[DFT-r2SCAN] ScTi4N6 [Cmcm], dilute Li solute: enthalpy of dissolution per Li atom = -1.40 eV, Li solution enthalpy at saturation = 0.67 eV, lattice volume change per dissolved lithium atom = -1.9 Å^3